Computed values

Q: What does PBE0 give for bulk Janus 3R-MoSSe (4 GPa)?
A: The computed direct gap Eg,dir is 3.075 eV.

Q: What does HSE06@PBE give for ZrSi3O8 (No. 160) (1.5 GPa)?
A: The computed direct gap Eg,dir is 6.130 eV.